Task: estimate the rev-vdW-DF2 result for Ti(CH2) on Si/Ti-terminated Ti5Si3(0001) (remark: the program warned about an electronic state).
Answer: longest C-H bond length in the adsorbate 1.17 Å

Q: What does rev-vdW-DF2 give for Ru(CH3)Cl3 on Al/Ru-terminated RuAl(110)?
A: The longest C-H bond length in the adsorbate is 1.21 Å and the longest Ru-Cl bond length in the adsorbate is 2.46 Å.